Crystal  Symmetry  Case  Theory  Result
Sc4SbSeBr4  P2/m  -  r2SCAN, from the optical spectrum  intraband plasma energy ħω_p 2.69 eV
Gd2CuMnO6  P21/m  -  HSE06, on the structure from r2SCAN+U, of the electrons alone, at long wavelengths  real part of the refractive index 2.355; birefringence 0.114
Zn2GaO2N  P3m1  (11-20) surface  DFT (r2SCAN)  surface energy γ 1.46 J m-2
Sc3HfN4  Cmmm  -  r2SCAN+rVV10  net magnetic moment μ 0.00 Bohr magnetons per atom